First-principles data

| crystal | system | method | remark | result |
|---|---|---|---|---|
| amorphous TiO2 with 4.1 OH/nm² | reaction Ru(tmm)(CO)3 → Ru(tmm)(CO)2* + CO (Ru(tmm)(CO)3 = tricarbonyl(trimethylenemethane)ruthenium) at a full inhibitor layer of pyridine (bound by pyridine + H* → C5H6N*; 1.4 per nm²), less one molecule per cell,, 1.46 nm² cell, gas at 10 Pa | transition-state theory on r2SCAN+rVV10 | not checked against measurements; an unconfirmed saddle; one patch of a glass that a learned potential made; with estimated vibrations | common logarithm of the net per-site reaction rate in s⁻¹ at 150 °C, competition from other reactions ignored -14.3; common logarithm of the net per-site reaction rate in s⁻¹ at 250 °C, competition from other reactions ignored -11.7; common logarithm of the net per-site reaction rate in s⁻¹ at 350 °C, competition from other reactions ignored -10.0 |
| amorphous MoO3 with an OH density of 4.1 nm⁻², as a model of native Mo oxide | reaction O-H* + MoOCl4 → O-MoCl4(OH)*, 1.46 nm² cell, gas at 10 Pa | transition-state theory on r2SCAN+rVV10 | this method missed its lab check on sticking probabilities; an upper limit; from a constrained structure, not a true saddle; one patch of a glass that a learned potential made; the product can fall back, so it assumes a further step that takes 1 s; with estimated vibrations | common logarithm of the net per-site reaction rate in s⁻¹ at 150 °C, competition from other reactions ignored -14.0; common logarithm of the net per-site reaction rate in s⁻¹ at 250 °C, competition from other reactions ignored -14.0; common logarithm of the net per-site reaction rate in s⁻¹ at 350 °C, competition from other reactions ignored -13.9; common logarithm of the net per-site reaction rate in s⁻¹ at 450 °C, competition from other reactions ignored -13.9 |
| a-SiO2 (F coverage: 4.1 nm⁻²) | reaction RuO4 → RuO4 (which only trades O with the surface, and is left with no bond to it), 1.45 nm² cell, gas at 10 Pa | transition-state theory on rev-vdW-DF2//r2SCAN+rVV10 | this method missed its lab check on sticking probabilities; a product has no bond to the surface, and might desorb; one patch of a glass that a learned potential made; other bonds change too; the slab has a lower form; with estimated vibrations | common logarithm of the net per-site reaction rate in s⁻¹ at 150 °C, competition from other reactions ignored -23.2; common logarithm of the net per-site reaction rate in s⁻¹ at 250 °C, competition from other reactions ignored -18.8; common logarithm of the net per-site reaction rate in s⁻¹ at 350 °C, competition from other reactions ignored -15.8; common logarithm of the net per-site reaction rate in s⁻¹ at 450 °C, competition from other reactions ignored -13.6 |
| amorphous HfO2 with 6.7 OH/nm² | reaction [CH3O3S]* + HfCp(NMe2)3 → NMe2* + [CH3O3S]Hf(C5H5)(NMe2)2* (HfCp(NMe2)3 = (cyclopentadienyl)tris(dimethylamido)hafnium) at a full inhibitor layer of methanesulfonic acid (bound by MeSO3H + OH* → CH3SO3* + H2O; 4.2 per nm²), less one molecule per cell,, 1.19 nm² cell, gas at 10 Pa | transition-state theory on rev-vdW-DF2//r2SCAN+rVV10 | not checked against measurements; from a constrained structure, not a true saddle; one patch of a glass that a learned potential made; the product can fall back, so it assumes a further step that takes 1 s; the reference layer relaxed to a lower form; with estimated vibrations | common logarithm of the net per-site reaction rate in s⁻¹ at 150 °C, competition from other reactions ignored -20.9; common logarithm of the net per-site reaction rate in s⁻¹ at 250 °C, competition from other reactions ignored -18.6; common logarithm of the net per-site reaction rate in s⁻¹ at 350 °C, competition from other reactions ignored -18.6 |
| clean W(110) | reaction HfCp(NMe2)3 → Hf(C5H5)(NMe2)2* + NMe2* (HfCp(NMe2)3 = (cyclopentadienyl)tris(dimethylamido)hafnium) at a full inhibitor layer of octylphosphonic acid (bound by OctPO3H2 → PC8H18O3* + ½ H2; 5.4 per nm²), 1.48 nm² cell, gas at 10 Pa | transition-state theory on rev-vdW-DF2//r2SCAN+rVV10 | not checked against measurements; a structure isn't fully relaxed; a surface atom is drawn up, over an unknown barrier; from a constrained structure, not a true saddle; its electronic state is in doubt; the final products' energy is unknown; with estimated vibrations | common logarithm of the net per-site reaction rate in s⁻¹ at 150 °C, competition from other reactions ignored -168.3; common logarithm of the net per-site reaction rate in s⁻¹ at 250 °C, competition from other reactions ignored -137.5; common logarithm of the net per-site reaction rate in s⁻¹ at 350 °C, competition from other reactions ignored -116.6 |
| amorphous Al2O3 with 7.2 OH/nm² | reaction OH* + APTES → C9H22NO3Si* + H2O (APTES = (3-aminopropyl)triethoxysilane), 1.11 nm² cell, gas at 10 Pa | transition-state theory on r2SCAN+rVV10 | this method missed its lab check on sticking probabilities; a lower path may exist; crowded by its periodic images; one patch of a glass that a learned potential made; the slab has a lower form; with estimated vibrations | common logarithm of the net per-site reaction rate in s⁻¹ at 150 °C, competition from other reactions ignored -6.6; common logarithm of the net per-site reaction rate in s⁻¹ at 250 °C, competition from other reactions ignored -3.0; common logarithm of the net per-site reaction rate in s⁻¹ at 350 °C, competition from other reactions ignored -0.7; common logarithm of the net per-site reaction rate in s⁻¹ at 450 °C, competition from other reactions ignored -0.8 |
| clean Ru(0001) | reaction [C5H9O2]* + HfCp(NMe2)3 → NMe2* + [C5H9O2]Hf(C5H5)(NMe2)2* (HfCp(NMe2)3 = (cyclopentadienyl)tris(dimethylamido)hafnium) at a full inhibitor layer of pivalic acid (bound by tBuCOOH → C5H9O2* + ½ H2; 3.8 per nm²), 1.57 nm² cell, gas at 10 Pa | transition-state theory on optB88-vdW//r2SCAN+rVV10 | not checked against measurements; from a constrained structure, not a true saddle; its electronic state is in doubt; the final products' energy is unknown; with estimated vibrations | common logarithm of the net per-site reaction rate in s⁻¹ at 150 °C, competition from other reactions ignored -50.1; common logarithm of the net per-site reaction rate in s⁻¹ at 250 °C, competition from other reactions ignored -41.9; common logarithm of the net per-site reaction rate in s⁻¹ at 350 °C, competition from other reactions ignored -36.3 |
| bare Pt(111) | reaction Ru(tmm)(CO)3 → C7H5O3Ru* + H* (by C-H scission; Ru(tmm)(CO)3 = tricarbonyl(trimethylenemethane)ruthenium), 1.07 nm² cell, gas at 10 Pa | transition-state theory on optB88-vdW//r2SCAN+rVV10 | r2SCAN+rVV10 missed its lab check on sticking probabilities; assumes that the H is carried off; its electronic state is in doubt; the adsorbed molecule has a nearly broken bond; with estimated vibrations | common logarithm of the net per-site reaction rate in s⁻¹ at 150 °C, competition from other reactions ignored 0.6; common logarithm of the net per-site reaction rate in s⁻¹ at 250 °C, competition from other reactions ignored 3.1; common logarithm of the net per-site reaction rate in s⁻¹ at 350 °C, competition from other reactions ignored 4.0; common logarithm of the net per-site reaction rate in s⁻¹ at 450 °C, competition from other reactions ignored 4.1 |
| clean Mo(110) | reaction MoOF4 → MoOF3* + F* at a full inhibitor layer of acetylacetone (enol) (bound by Hacac → C5H7O2* + ½ H2; 3.3 per nm²), 1.54 nm² cell, gas at 10 Pa | transition-state theory on rev-vdW-DF2//r2SCAN+rVV10 | not checked against measurements; each molecule is taken to wait as the bound ion; from a constrained structure, not a true saddle; other bonds change too; the adsorbed precursor is ionized, so this holds only at about one per cell; the product can fall back, so it assumes a further step that takes 1 s; the top may be a constrained point on the way into the layer; with estimated vibrations | common logarithm of the net per-site reaction rate in s⁻¹ at 250 °C, competition from other reactions ignored -9.4; common logarithm of the net per-site reaction rate in s⁻¹ at 400 °C, competition from other reactions ignored -10.2; common logarithm of the net per-site reaction rate in s⁻¹ at 550 °C, competition from other reactions ignored -10.8 |
| Si(100)-(2×1) with two H per dimer, one on each dimer atom | reaction Si3H8 → SiH(SiH3)2* + H* (opening one of the surface's Si-Si bonds), 1.18 nm² cell, gas at 10 Pa | transition-state theory on r2SCAN+rVV10 | this method missed its lab check on sticking probabilities; with estimated vibrations | common logarithm of the net per-site reaction rate in s⁻¹ at 150 °C, competition from other reactions ignored -22.8; common logarithm of the net per-site reaction rate in s⁻¹ at 250 °C, competition from other reactions ignored -18.4; common logarithm of the net per-site reaction rate in s⁻¹ at 350 °C, competition from other reactions ignored -15.3; common logarithm of the net per-site reaction rate in s⁻¹ at 450 °C, competition from other reactions ignored -13.1 |
| bare Cu(111) | reaction nPrCOOH → C4H7O2* + H* (by C-H scission; nPrCOOH = butanoic acid), 0.88 nm² cell, gas at 10 Pa | transition-state theory on r2SCAN+rVV10 | this method missed its lab check on sticking probabilities; assumes that the H is carried off; with estimated vibrations | common logarithm of the net per-site reaction rate in s⁻¹ at 150 °C, competition from other reactions ignored -4.1; common logarithm of the net per-site reaction rate in s⁻¹ at 250 °C, competition from other reactions ignored -3.3; common logarithm of the net per-site reaction rate in s⁻¹ at 350 °C, competition from other reactions ignored -2.7; common logarithm of the net per-site reaction rate in s⁻¹ at 450 °C, competition from other reactions ignored -2.3 |
| bare Co(0001) | reaction Mo(NMe2)4 → C8H23MoN4* + H* (by C-H scission; Mo(NMe2)4 = tetrakis(dimethylamido)molybdenum), 0.84 nm² cell, gas at 10 Pa | transition-state theory on rev-vdW-DF2//r2SCAN+rVV10 | this method missed its lab check on sticking probabilities; crowded by its periodic images; with estimated vibrations | common logarithm of the net per-site reaction rate in s⁻¹ at 150 °C, competition from other reactions ignored 4.2; common logarithm of the net per-site reaction rate in s⁻¹ at 250 °C, competition from other reactions ignored 4.1; common logarithm of the net per-site reaction rate in s⁻¹ at 350 °C, competition from other reactions ignored 4.1; common logarithm of the net per-site reaction rate in s⁻¹ at 450 °C, competition from other reactions ignored 4.1 |
| O-covered TiN(111) (1 ML O in the sites the next N layer would occupy), 1/3 of the O carrying H | reaction C5H13O2Si* + H* → C3H8 + C2H6O2Si* at a full inhibitor layer of trimethoxy(propyl)silane (bound by Si(nPr)(OMe)3 + H* → SiC5H13O2* + CH4O; 1.8 per nm²), 1.62 nm² cell | transition-state theory on optB88-vdW//r2SCAN+rVV10 | r2SCAN+rVV10 missed its lab check on layers' densities and losses; a higher saddle may lie on the way | common logarithm of the net per-site reaction rate in s⁻¹ at 150 °C, competition from other reactions ignored -8.1; common logarithm of the net per-site reaction rate in s⁻¹ at 250 °C, competition from other reactions ignored -4.0; common logarithm of the net per-site reaction rate in s⁻¹ at 350 °C, competition from other reactions ignored -1.2; common logarithm of the net per-site reaction rate in s⁻¹ at 450 °C, competition from other reactions ignored 0.8 |
| amorphous InGaZnO4 with 6.9 OH/nm² | reaction O-H* + HfCl4 → O-HfCl3* + HCl at a full inhibitor layer of butanethiol (bound by BuSH + OH* → C4H9S* + H2O; 5.2 per nm²), 1.16 nm² cell, gas at 10 Pa | transition-state theory on optB88-vdW//r2SCAN+rVV10 | not checked against measurements; a higher saddle may lie on the way; from a constrained structure, not a true saddle; one patch of a glass that a learned potential made; the slab has a lower form; the true top may be higher; with estimated vibrations | common logarithm of the net per-site reaction rate in s⁻¹ at 150 °C, competition from other reactions ignored -8.5; common logarithm of the net per-site reaction rate in s⁻¹ at 250 °C, competition from other reactions ignored -7.2; common logarithm of the net per-site reaction rate in s⁻¹ at 350 °C, competition from other reactions ignored -6.4 |
| non-crystalline Si3N4 with 4.3 surface NH2 and 4.3 surface NH per square nanometer | reaction [C5H7O2]* + Hf(NO3)4 → NO3* + [C5H7O2]Hf(NO3)3 at a full inhibitor layer of acetylacetone (enol) (bound by Hacac + NH2* → C5H7O2* + NH3; 3.4 per nm²), less one molecule per cell,, 1.16 nm² cell, gas at 10 Pa | transition-state theory on optB88-vdW//r2SCAN+rVV10 | not checked against measurements; from a constrained structure, not a true saddle; its edge-sharing tetrahedra may be unusually reactive; one patch of a glass that a learned potential made; the separated products may be too high; the slab has a lower form; with estimated vibrations | common logarithm of the net per-site reaction rate in s⁻¹ at 150 °C, competition from other reactions ignored -20.2; common logarithm of the net per-site reaction rate in s⁻¹ at 250 °C, competition from other reactions ignored -14.0; common logarithm of the net per-site reaction rate in s⁻¹ at 350 °C, competition from other reactions ignored -11.9 |
| H-terminated Si0.5Ge0.5(100)-(2×1) (one H per dimer atom) | reaction Ge-H* + SiH4 → Ge-SiH3* + H2, 1.22 nm² cell, gas at 10 Pa | transition-state theory on optB88-vdW//r2SCAN+rVV10 | r2SCAN+rVV10 missed its lab check on sticking probabilities; one random arrangement of the alloy | common logarithm of the net per-site reaction rate in s⁻¹ at 150 °C, competition from other reactions ignored -17.1; common logarithm of the net per-site reaction rate in s⁻¹ at 250 °C, competition from other reactions ignored -13.3; common logarithm of the net per-site reaction rate in s⁻¹ at 350 °C, competition from other reactions ignored -10.8; common logarithm of the net per-site reaction rate in s⁻¹ at 450 °C, competition from other reactions ignored -8.9 |
| amorphous Ta2O5 with 4.7 OH/nm² | reaction O-H* + MoO2Cl2 → O-MoO2Cl* + HCl at a full inhibitor layer of butanethiol (bound by BuSH + OH* → C4H9S* + H2O; 3.1 per nm²), less one molecule per cell,, 1.27 nm² cell, gas at 10 Pa | transition-state theory on r2SCAN+rVV10 | not checked against measurements; an unconfirmed saddle; one patch of a glass that a learned potential made; the separated products may be too high; the slab has a lower form; with estimated vibrations | common logarithm of the net per-site reaction rate in s⁻¹ at 250 °C, competition from other reactions ignored 3.5; common logarithm of the net per-site reaction rate in s⁻¹ at 400 °C, competition from other reactions ignored 2.7; common logarithm of the net per-site reaction rate in s⁻¹ at 550 °C, competition from other reactions ignored 2.2 |